Simulation summary

crystal; functional; remark; heat of reaction ΔH at 298 K [kJ/mol]
protonolysis reaction HfH3F(g) + H2(g) → HfH4(g) + HF(g); CCSD(T)//ωB97X-D3(BJ); the same calculation in ωB97M-V missed its lab check on transition metals' reaction enthalpies; 244.1